CuAl2 (θ phase) (211) twin boundary with Ti on Cu sites, energetically preferred site, 0.74 nm² of boundary area per solute atom / r²SCAN (remark: a lower, rearranged form isn't counted) / shortest Ti–Cu interatomic distance involving the solute: 2.43 angstrom / shortest Ti–Al interatomic distance involving the solute: 2.54 angstrom / Ti solute Voronoi volume: 13.9 Å3